| formula | system | method | remark | net growth per cycle of molybdenum at a deposition temperature of 400 °C [atoms/nm²] | net growth per cycle of silicon at a deposition temperature of 400 °C [atoms/nm²] |
|---|---|---|---|---|---|
| thermal ALD of MoSi2 on Mo/Si-terminated tetragonal MoSi2(110) from Mo(N(CH3)2)4, then Si3H8 | doses: 10 Pa for 2 s then 100 Pa for 10 s, with 5 s purges | a mean-field microkinetic model on rev-vdW-DF2 (worse than guessing on published processes) | this model missed its lab check; growth from the precursor alone may be false; the model has no sink for the precursor's carbon, so any that stays limits growth; saturation is unsure, as dense layers rebuild the surface; self-limited growth, with solid C favoured; the precursor alone deposits more if its residues can form a compound; not yet steady; growth that counts as self-limited may still rise with the dose | 0.21 | 0.42 |